Computed values

bare Cu(100), surface Cu atom (bonded to 8 Cu, and to Si of the adsorbate; level with the adsorbate-free surface's top heavy atom; one of 2 alike) beside reacted Si2Cl6 (split into Cl5Si2 (on Cu) and Cl (on Cu)), coverage 0.99 per nm² / RPBE ΔSCF on r²SCAN+rVV10 geometries (remark: its lab check passed, but had no case like this; other products may be lower) / Cu 2p3/2 core-level binding energy relative to E_F (calibrated against one experimental peak): 932.87 eV / Cu 2p3/2 relative binding energy (substrate line set to zero): 0.06 eV